Simulation summary

Compound, Space group, Case, Method, Remark, Result
In3Ga4SbAs6, Cm, -, r²SCAN-L, doubtful: it includes the strain energy of another functional's geometry, energy of formation -0.33 eV per atom
MoCoGaC, P-3m1, -, RPA@r²SCAN, -, energy of formation -0.04 eV per atom
CaMgAg3AuIn2, R3m, R3m order with 50% unlike pairs, DFT (r2SCAN), -, density of states within about 0.4 eV of the Fermi level 0.305 states/eV per atom
PbZn3S3Te, R3m, -, DFT (PBEsol), doubtful: the gap is so narrow that the bands may be crossed or inverted, computed band gap 0.11 eV
CuBiO2, Pma2, at 10 GPa, rev-vdW-DF2, -, density 9.755 g/cm³; mean distance to the nearest neighbour 2.178 Å; shortest distance from Bi to its first shell of neighbours 2.155 Å; longest distance from Bi to its first shell of neighbours 2.279 Å; change in volume -22.21 %
FeCoSn4, I422, -, DFT (PBEsol), -, volume 17.9 Å³ per atom
CoCu2, P-3m1, +3% biaxial strain in the (0001) plane, DFT (PBEsol), -, net moment 0.51 μB per atom
MnFe8Pt3Pd4, P4mm, -, MACE-MPA-0 (machine-learned potential), -, volume 13.7 Å³ per atom